First-principles data

According to DFT (r2SCAN), TiMnPd14 in P4/mmm has a density of states within about 0.4 eV of the Fermi level of 0.966 states/eV per atom, a spin polarisation near the Fermi level of -8.97 % and a largest spin moment on one atom of 4.248 μB.